Simulation summary

Crystal & Case & Functional & VBM depth below vacuum [eV] \\
\hline
Zn$_2$BeTe$_3$ & (100) film, roughly 8 Å in thickness, a {110} face of the cubic parent, outermost tellurium substituted with oxygen & GGA-PBEsol & 6.14 \\